DFT results

Within SCAN+rVV10, Ge2Te (space group P21/m) is found to have a N(E) within ~0.4 eV of E$_F$ of 0.148 states/eV per atom.
The neutral C vacancy in TaMo$_3$CN$_3$ (space group #156) (simulation box of 32 atoms) was studied in r²SCAN, where its average outward movement of the atoms coordinating the defect site equals 0.030 Å and its max. displacement of host atoms equals 0.078 Å.